DFT results

Ca$_3$In$_4$O$_9$ (space group R32)
functional: GGA-PBEsol
electron effective mass: 0.31 m0

LiZrCoSi (space group F-43m)
functional: r2SCAN-L
electron effective mass: 2.00 m0

chalcopyrite ZnSiP$_2$, under biaxial strain of +0.8% in the (001) plane
functional: TASK
electron effective mass: 0.36 m0
experiment: unstrained ZnSiP2 (I-42d): electron mass 0.11 m_e (300 K, Hall effect)

SrAu2GeS4 (space group I222)
functional: GGA-PBEsol
electron effective mass: 0.30 m0

La$_3$Y$_2$LuO$_9$ (space group P3m1), under biaxial strain of -1.5% in the (10-10) plane
functional: r²SCAN
electron effective mass: 2.06 m0

C$_4$H$_7$BrINTe$_2$ (space group Cc), at 3 gigapascals
functional: GGA-PBEsol
electron effective mass: 1.42 m0

Ge$_2$BiNbO$_6$ (space group R3)
functional: mBJ
electron effective mass: 2.71 m0

Cs$_3$Na$_6$SbAs$_2$O$_{12}$ (space group I222)
functional: GGA-PBEsol
electron effective mass: 0.50 m0

Sc$_5$GaN$_6$ (space group C2/m), under biaxial strain of +1% in the (001) plane
functional: HSE
remark: doubtful
electron effective mass: 0.32 m0

La$_2$CCl$_2$ (space group P-3m1), cell parameters taken from Gd$_2$CCl$_2$
functional: HSE06+D3(BJ)
electron effective mass: 0.43 m0

Na$_2$AlBO$_4$ (space group I-4)
functional: GGA-PBEsol
electron effective mass: 0.46 m0

pyrite PtN$_2$, under biaxial strain of -1.6% in the (001) plane
functional: GGA-PBEsol
remark: doubtful
electron effective mass: 0.55 m0